2H-AlN, N–H defect pair (N<sub>i</sub>–H<sub>i</sub>), q = 0
functional: r²SCAN
remark: such values missed their lab check, which had only other elements
initial-state Al 2p binding-energy shift from the perfect crystal (one atom 3.1 Å from the defect's centre): -0.23 eV

sapphire (Al<sub>2</sub>O<sub>3</sub>), H–vacancy defect pair (H<sub>i</sub>–Vac<sub>Al</sub>), q = -2
functional: r²SCAN
remark: such values missed their lab check, which had only other elements
initial-state Al 2p binding-energy shift from the perfect crystal (one atom 2.5 Å from the defect's centre): -0.74 eV
initial-state Al 2p binding-energy shift from the perfect crystal (one atom 2.7 Å from the defect's centre): -1.15 eV
initial-state Al 2p binding-energy shift from the perfect crystal (one atom 2.8 Å from the defect's centre): -0.51 eV
initial-state Al 2p binding-energy shift from the perfect crystal (one atom 2.9 Å from the defect's centre): -1.46 eV
initial-state Al 2p binding-energy shift from the perfect crystal (one atom 3.0 Å from the defect's centre): -1.18 eV
initial-state Al 2p binding-energy shift from the perfect crystal (one atom 3.1 Å from the defect's centre): -0.47 eV